Simulation summary

H₆NaOsY in F4̄3m / r2SCAN+rVV10 / net moment 0.00 μB/atom